Computed values

| crystal | space group | case | method | remark | result |
|---|---|---|---|---|---|
| CuMgO2 | P4/mmm | - | GGA-PBEsol | - | density of states within about 0.4 eV of the Fermi level 0.343 states/eV per atom; energy of mixing from MgO and CuO in the Fm-3m structure -31.37 meV/atom |
| InBi2O4F (010) surface | C2/m | 5.1 Å thin film | r2SCAN meta-GGA | - | ionization energy 5.56 eV |
| GaNi2V (100) surface | I4/mmm | 7.8 Å thin film | r2SCAN meta-GGA | doubtful: it includes the strain energy of another functional's geometry | surface energy 2.09 J/m2 |
| FeRu2Ta | Fm-3m | - | vdW-DF2 | - | density of states within about 0.2 eV of the Fermi level 0.724 states/eV per atom; mean Fermi velocity 2.929 10⁵ m/s; spin polarisation near the Fermi level -35.73 %; largest spin moment on one atom 3.105 μB |
| MnLi2TeO6 | C2 | - | OFR2 | - | theoretical band gap 1.48 eV |
| stannite Cu2CdSnSe4 | I-42m | Al substituting for Sn, 1 in 4 | r2SCAN meta-GGA | - | lattice constant a 5.803 Å; lattice constant c 11.46 Å; mean distance from the doped site to its 4 nearest neighbours 2.412 Å; change in volume per atom -1.816 % |
| full-Heusler FeCo2Si | - | Mg_{Fe} defect, sublattice concentration 1/8 | r2SCAN meta-GGA | - | density of states within about 0.4 eV of the Fermi level 0.153 states/eV per atom; spin polarisation near the Fermi level 84.85 %; net spin moment of the cell 42 μB; largest spin moment on one atom 3.144 μB |
| platinum ditelluride | Pa-3 | Te_{i}× defect, Pt-rich environment, 24 atoms per supercell | PET-OMat-S (machine-learned potential) | - | formation energy 3.55 eV |
| InHgCsCl6 (11-20) surface | P312 | 13.5 Å thin film | r2SCAN meta-GGA | - | ionization energy 7.65 eV |
| CuZr4Mg | P4/mmm | - | r²SCAN+D3(BJ)+SOC | - | density of states within about 0.2 eV of the Fermi level 0.714 states/eV per atom |
| ordered In0.375Al0.625P | R3m | Sb_{P} defect (site 1 of 8), sublattice concentration 1/24 | r²SCAN+SOC | doubtful: it includes the strain energy of another functional's geometry | substitution energy 1.30 eV |
| CaSr8 | I4/mmm | - | r²SCAN+rVV10 | - | density of states within about 0.2 eV of the Fermi level 1.220 states/eV per atom |